Simulation summary

tetragonal CoRuRh$_{6}$ (P4/mmm, no. 123)
functional: DFT (r2SCAN)
states at the Fermi level: 0.95 per eV per atom

tetragonal La$_{10}$S$_{19}$ (P4$_{2}$/n, no. 86)
functional: DFT (r2SCAN)
electron effective mass: 0.47 electron masses

tetragonal Mg$_{5}$Ag$_{3}$ (I4/mcm, no. 140)
functional: DFT (r2SCAN)
reflectance (450 nm): 84 %
reflectance (550 nm): 85 %
reflectance (633 nm): 84 %
reflectance (650 nm): 84 %

La2FeIrSi4 (Amm2)
functional: DFT (r2SCAN)
electrons per atom (filled shells, Ir 5d): 8.1
band centre from the Fermi level (filled shells, Ir 5d): -3.62 eV
electrons per atom (filled shells, Si 3p): 2.8
band centre from the Fermi level (filled shells, Si 3p): -3.72 eV

Ag3Zn6Ga2 (C2/m)
functional: DFT (r2SCAN)
permittivity at 633 nm (ε1): -30
permittivity at 633 nm (ε2): 26

orthorhombic La$_{2}$CoS (Cmcm, no. 63)
functional: r2SCAN+rVV10
electrons per atom (filled shells, S 3p): 4.5
band centre from the Fermi level (filled shells, S 3p): -4.59 eV

trigonal Cs$_{2}$LiRhCl$_{6}$ (P$\bar{3}$m1, no. 164)
functional: r2SCAN+rVV10
theoretical least direct gap: 2.10 eV

monoclinic Li$_{5}$VO$_{4}$F (Cc, no. 9)
functional: r2SCAN+U
magnetisation: 0.11 T